Calculated properties

amorphous SiO2 with 4.1 OH per nm², reaction O-H* + MoO2Cl2 → O-MoO2Cl* + HCl at a full inhibitor layer of benzotriazole (bound by benzotriazole + OH* → C6H4N3* + H2O; 2.1 per nm²), 1.45 nm² cell
functional: r2SCAN+rVV10
remark: not checked against measurements; one patch of a glass that a learned potential made; the slab has a lower form
transition-state energy (relative to the separated reactants): 0.25 eV
activation barrier (from the adsorbed state): 1.36 eV
reaction energy (from the separated reactants to the adsorbed products): -0.10 eV
reaction energy (from the separated reactants to the separated products): 0.33 eV